crystal; system; method; remark; result
Ce-substituted Pca2₁ ZrO2, 6.25% of cation sites; stress-free, single Zr30Ce2O64 special quasirandom structure, lowest-barrier path found without constraints for polarization reversal in 32 formula units; DFT-LDA; not checked against measurements; ferroelectric switching barrier 25.8 meV per formula unit
Zn and Ta co-doped wurtzite GaN (4.17% and 2.08% of cation sites, respectively); stress-free, single Ga45Zn2TaN48 special quasirandom structure, lowest-barrier path found without constraints for polarization reversal in 48 formula units; GGA-PBEsol; not checked against measurements; ferroelectric switching barrier 109.1 meV per formula unit
wurtzite Al0.83Sc0.17N with Ga on 8.33% of the cation sites; stress-free, one quasi-random Al36Sc8Ga4N48 cell, uniform polarization reversal through the layered hexagonal structure; r2SCAN+rVV10; not checked against measurements; "ferroelectric switching barrier 173.9 meV per formula unit; energy of the polarization-reversed state with respect to the starting state, for a fixed dopant arrangement 1.6 meV per formula unit"
polar Pca21 ZrO2 containing 6.25 Sr atoms per 100 cation sites and 3.12 compensating vacancies per 100 O sites (dopants successively filling adjacent cation sheets normal to [001]); uniform P → −P switching, polar ↔ spacer layer conversion, unstressed Zr30Sr2O62 cell; r²SCAN; not checked against measurements; "ferroelectric switching barrier 68.5 meV per formula unit; energy of the polarization-reversed state with respect to the starting state, for a fixed dopant arrangement 54.0 meV per formula unit; P_s = ΔP/2 along the c axis 42.9 μC/cm2"
polar orthorhombic (Pca21) ZrO2 with Gd on 3.12% of the cation sites and F on 1.56% of the anion sites; stress-free, one quasi-random Zr31GdO63F cell, lowest unconstrained path found for polarization reversal in 32 formula units; r²SCAN; "not checked against measurements; its saddle is one of uniform reversal"; ferroelectric switching barrier 38.5 meV per formula unit
wz-AlN with a cation-site Lu concentration of 8.33%; zero stress, single Al44Lu4N48 SQS, homogeneous polarization switching via the nonpolar h-BN-like phase; r²SCAN; not checked against measurements; "ferroelectric switching barrier 214.0 meV per formula unit; energy of the polarization-reversed state with respect to the starting state, for a fixed dopant arrangement 0.3 meV per formula unit; P_s = ΔP/2 along the c axis 128.0 μC/cm2"
wz-Al0.67Sc0.33N with a cation-site La concentration of 16.7%; (0001) film, +1% biaxial strain, Al24Sc16La8N48 SQS cell, homogeneous polarization switching via the h-BN-like structure; GGA-PBEsol; not checked against measurements; "ferroelectric switching barrier 177.7 meV per formula unit; energy of the polarization-reversed state with respect to the starting state, for a fixed dopant arrangement 4.0 meV per formula unit; P_s = ΔP/2 along the c axis 87.2 μC/cm2"
B-doped wurtzite AlN with B on 8.33% of cation sites, filling adjacent (0001) planes one after another; Al44B4N48 cell at zero stress, most favorable ferroelectric switching path found without constraints in 48 formula units; r²SCAN; not checked against measurements; ferroelectric switching barrier 82.7 meV per formula unit
polar orthorhombic (Pca21) ZrO2 with In on 6.25% of the cation sites and Ta on 6.25% of the cation sites; zero stress, single Zr28In2Ta2O64 SQS, homogeneous polarization switching via the tetragonal phase; r²SCAN; not checked against measurements; "ferroelectric switching barrier 40.8 meV per formula unit; energy of the polarization-reversed state with respect to the starting state, for a fixed dopant arrangement -1.3 meV per formula unit; P_s = ΔP/2 along the c axis 51.1 μC/cm2"
wz-AlN with a cation-site B concentration of 25%; stress-free, single Al36B12N48 special quasirandom structure, lowest-barrier path found without constraints for polarization reversal in 48 formula units; GGA-PBEsol; not checked against measurements; ferroelectric switching barrier 64.9 meV per formula unit
polar orthorhombic (Pca21) ZrO2 with Lu on 6.25% of the cation sites and Ta on 6.25% of the cation sites; zero stress, single Zr28Lu2Ta2O64 SQS, homogeneous polarization switching via Pbcm, O ions crossing the cation planes; r2SCAN+rVV10; not checked against measurements; "ferroelectric switching barrier 128.7 meV per formula unit; energy of the polarization-reversed state with respect to the starting state, for a fixed dopant arrangement -0.3 meV per formula unit; P_s = ΔP/2 along the c axis 66.6 μC/cm2"
polar orthorhombic (Pca21) HfO2 with La on 6.25% of the cation sites and compensating vacancies on 1.56% of the O sites, with the dopants filling adjacent cation planes in turn, normal to the polar phase's c axis; stress-free, Hf30La2O63 cell, uniform polarization reversal with the polar and spacer layers swapping roles; r²SCAN; not checked against measurements; "ferroelectric switching barrier 57.0 meV per formula unit; energy of the polarization-reversed state with respect to the starting state, for a fixed dopant arrangement 11.8 meV per formula unit; P_s = ΔP/2 along the c axis 47.3 μC/cm2"
wz-AlN with a cation-site B concentration of 4.17%; zero stress, single Al46B2N48 SQS, homogeneous polarization switching via the nonpolar h-BN-like phase; HSE06 on r2SCAN+rVV10 geometries; not checked against measurements; ferroelectric switching barrier 255.1 meV per formula unit
polar orthorhombic (Pca21) ZrO2 with Y on 12.5% of the cation sites and Mo on 6.25% of the cation sites; stress-free, single Zr26Y4Mo2O64 special quasirandom structure, lowest-barrier path found without constraints for polarization reversal in 32 formula units; r2SCAN+rVV10; "not checked against measurements; the path passes a structure below both polar states; its saddle is one of uniform reversal"; ferroelectric switching barrier 11.9 meV per formula unit
polar orthorhombic (Pca21) HfO2 with Mg on 3.12% of the cation sites and compensating vacancies on 1.56% of the O sites; (001) thin film, in-plane biaxial strain -1%, one Hf31MgO63 quasirandom supercell, homogeneous ferroelectric switching along the Pbcm path in which O²⁻ penetrates the cation planes; DFT-LDA; not checked against measurements; "ferroelectric switching barrier 152.8 meV per formula unit; energy of the polarization-reversed state with respect to the starting state, for a fixed dopant arrangement -0.1 meV per formula unit; P_s = ΔP/2 along the c axis 66.2 μC/cm2"
ZrO2 in the polar orthorhombic Pca2_1 phase; (111) film, 0% biaxial strain, lowest-barrier unconstrained switching path found, 32 f.u.; r²SCAN; not checked against measurements; ferroelectric switching barrier 41.0 meV per formula unit